Simulation summary

[V(H2O)6]³⁺(aq) + H3SiO4⁻(aq) ⇌ [V(H3SiO4)(H2O)5]²⁺(aq) + H2O, ligand, in any protonation state: silicate / ωB97M-V/C-PCM//B3LYP-D4 with no outer waters (remark: the same calculation in ωB97M-V/SMD missed its lab check) / log stability constant (log₁₀ K) at 25 °C 32.5
[Ti(H2O)6]³⁺(aq) + NO3⁻(aq) ⇌ [Ti(NO3)(H2O)5]²⁺(aq) + H2O, ligand, in any protonation state: nitrate / PBE0-D3(BJ)/SMD//B3LYP-D4 with 12 explicit outer waters (remark: the same calculation in ωB97M-V/SMD missed its lab check; the method's mean absolute error on like measurements is 3.3 log units) / log stability constant (log₁₀ K) at 25 °C 0.0
the aqueous equilibrium [Cd(C2H8N2)(H2O)4]²⁺ + C2H8N2 ⇌ [Cd(C2H8N2)2(H2O)2]²⁺ + 2 H2O, ligand, in any protonation state: ethylenediamine / ωB97M-V/C-PCM//B3LYP-D4 with no outer waters (remark: the same calculation in ωB97M-V/SMD missed its lab check) / log stability constant (log₁₀ K) at 25 °C 12.1
aqueous Br⁻ association ([CuBr(H2O)3] + Br⁻ = [CuBr2]⁻ + 3 H2O) / ωB97M-V/C-PCM//B3LYP-D4 with no outer waters (remark: the same calculation in ωB97M-V/SMD missed its lab check) / log stability constant (log₁₀ K) at 25 °C 8.2
reaction [Mo(H2O)6]³⁺ + C6H4O2²⁻ ⇌ [Mo(C6H4O2)(H2O)4]⁺ + 2 H2O in aqueous solution, ligand, in any protonation state: catecholate / PBE0-D3(BJ)/SMD//B3LYP-D4 with no outer waters (remark: the same calculation in ωB97M-V/SMD missed its lab check; the method's mean absolute error on like measurements is 10.0 log units; a structure keeps a stray imaginary mode) / log stability constant (log₁₀ K) at 25 °C 41.7
conversion of [Pt(C2H7NO)(H2O)2]²⁺ to [Pt(C2H7NO)2]²⁺ in water with uptake of one C2H7NO and loss of 2 H2O, ligand, in any protonation state: ethanolamine / ωB97M-V/C-PCM//B3LYP-D4 with no outer waters (remark: the same calculation in ωB97M-V/SMD missed its lab check) / log stability constant (log₁₀ K) at 25 °C 19.5
reaction [Mo(H2O)6]³⁺ + C2O4²⁻ ⇌ [Mo(C2O4)(H2O)4]⁺ + 2 H2O in aqueous solution, ligand, in any protonation state: oxalate / PBE0-D3(BJ)/SMD//B3LYP-D4 with 12 explicit outer waters (remark: the same calculation in ωB97M-V/SMD missed its lab check; the method's mean absolute error on like measurements is 3.3 log units) / log stability constant (log₁₀ K) at 25 °C 12.9
complexation equilibrium [Co(C5H7O2)(H2O)4]⁺ + C5H7O2⁻ ⇄ [Co(C5H7O2)2(H2O)2] + 2 H2O in water, ligand, in any protonation state: acetylacetonate / PBE0-D3(BJ)/SMD//B3LYP-D4 with no outer waters (remark: the same calculation in ωB97M-V/SMD missed its lab check; the method's mean absolute error on like measurements is 10.0 log units) / log stability constant (log₁₀ K) at 25 °C 12.2
[Cu(H2O)6]²⁺ + C5HF6O2⁻ = [Cu(C5HF6O2)(H2O)4]⁺ + 2 H2O (aqueous), ligand, in any protonation state: hexafluoroacetylacetonate / ωB97M-V/SMD//B3LYP-D4 with 12 explicit outer waters (remark: this method missed its lab check; the method's mean absolute error on like measurements is 2.5 log units) / log stability constant (log₁₀ K) at 25 °C 5.8 / ΔG° of reaction at 25 °C -32.9 kJ/mol
the aqueous equilibrium [Ce(H2O)8]³⁺ + C6H6NO6³⁻ ⇌ [Ce(C6H6NO6)(H2O)5] + 3 H2O, ligand, in any protonation state: nitrilotriacetate / r2SCAN-D4/SMD//B3LYP-D4 with 12 explicit outer waters (remark: the same calculation in ωB97M-V/SMD missed its lab check; the method's mean absolute error on like measurements is 2.9 log units; Ce's f orbital was held fixed, which can move it by several kJ/mol) / log stability constant (log₁₀ K) at 25 °C 17.1
displacement of one H2O from [Ba(H2O)9]²⁺(aq) by H3SiO4⁻(aq) to form [Ba(H3SiO4)(H2O)8]⁺(aq), ligand, in any protonation state: silicate / PBE0-D3(BJ)/SMD//B3LYP-D4 with no outer waters (remark: the same calculation in ωB97M-V/SMD missed its lab check; the method's mean absolute error on like measurements is 10.0 log units) / log stability constant (log₁₀ K) at 25 °C 4.7
[Ce(H2O)8]³⁺(aq) + C5H8NO2⁻(aq) ⇌ [Ce(C5H8NO2)(H2O)7]²⁺(aq) + H2O, ligand, in any protonation state: L-prolinate / PBE0-D3(BJ)/SMD//B3LYP-D4 with 12 explicit outer waters (remark: the same calculation in ωB97M-V/SMD missed its lab check; the method's mean absolute error on like measurements is 3.3 log units) / log stability constant (log₁₀ K) at 25 °C 3.3
complexation equilibrium [Cu(H2O)4]⁺ + C6H8N3O2⁻ ⇄ [Cu(C6H8N3O2)(H2O)] + 3 H2O in water, ligand, in any protonation state: L-histidinate / r2SCAN-D4/SMD//B3LYP-D4 with no outer waters (remark: the same calculation in ωB97M-V/SMD missed its lab check; the method's mean absolute error on like measurements is 10.1 log units) / log stability constant (log₁₀ K) at 25 °C 15.9
aqueous equilibrium [Sn(H2O)5]²⁺ + I⁻ ⇌ [SnI(H2O)5]⁺ / ωB97M-V/SMD//B3LYP-D4 with 12 explicit outer waters plus a DLPNO-CCSD(T) correction found without them (remark: the same calculation in ωB97M-V/SMD missed its lab check; the method's mean absolute error on like measurements is 2.3 log units) / log stability constant (log₁₀ K) at 25 °C -2.6
aqueous complexation reaction [Cu(C6H5N3)(H2O)5]2+ + C6H5N3 = [Cu(C6H5N3)2(H2O)4]2+ + H2O, ligand, in any protonation state: benzotriazole / r2SCAN-D4/SMD//B3LYP-D4 with 12 explicit outer waters (remark: the same calculation in ωB97M-V/SMD missed its lab check; the method's mean absolute error on like measurements is 2.9 log units) / log stability constant (log₁₀ K) at 25 °C 3.8
aqueous equilibrium [Cu(C3H4N2)2]⁺ + C3H4N2 ⇌ [Cu(C3H4N2)3]⁺, ligand, in any protonation state: imidazole / r2SCAN-D4/SMD//B3LYP-D4 with 12 explicit outer waters (remark: the same calculation in ωB97M-V/SMD missed its lab check; the method's mean absolute error on like measurements is 2.9 log units) / log stability constant (log₁₀ K) at 25 °C 1.8